Calculated properties

Formula	Space group	Method	Theoretical density [g/cc]	Cohesive energy E$_{c}$ [eV/atom]
SrCuO2Br	Cmcm	r2SCAN+rVV10	4.64	4.47